PtAg4Au [C2/m]
functional: DFT (r2SCAN)
Pt-site V<sub>zz</sub>: -3.69 ×10²¹ V/m²
η of the EFG at Pt: 0.08
Au-site V<sub>zz</sub>: -13.4 ×10²¹ V/m²
η of the EFG at Au: 0.13
Au quadrupolar coupling constant C<sub>Q</sub> (absolute value): 177 MHz
frequency of the uppermost Au NQR line: 88.7 MHz

Mo<sub>3</sub>WTe<sub>2</sub>Se<sub>6</sub> [#156], holes
functional: HSE06+SOC
Seebeck coefficient at room temperature and a carrier concentration of 1e+21 cm⁻³: 25 μV/K

RhPdAgO<sub>4</sub> [#74], holes
functional: HSE06+SOC
Seebeck coefficient at room temperature and a carrier concentration of 1e+18 cm⁻³: 690 μV/K
Seebeck coefficient at room temperature and a carrier concentration of 1e+19 cm⁻³: 492 μV/K
Seebeck coefficient at room temperature and a carrier concentration of 1e+20 cm⁻³: 296 μV/K
Seebeck coefficient at room temperature and a carrier concentration of 1e+21 cm⁻³: 120 μV/K

CsRbEu2Sb2 [P4mm]
functional: r²SCAN+U
paramagnetic Curie temperature θ<sub>p</sub>: -13 K